Simulation summary

r²SCAN+rVV10 gives the (100) facet of orthorhombic ThTe₂ [Pnma] a surface energy σ of 0.55 J/m2. r2SCAN meta-GGA gives the (10-10) surface of Zr3Mo2Ga4 [P63/mcm] a surface energy σ of 1.72 J/m2. r2SCAN meta-GGA predicts that the (001) facet of tetragonal CsPt₂Si₂ [I4/mmm] (same facet, different termination) has a surface energy σ of 0.56 J/m2. r²SCAN+rVV10 gives the (010) facet of monoclinic Ge₅O₆F₈ [C2/m] a surface energy σ of 0.15 J/m2.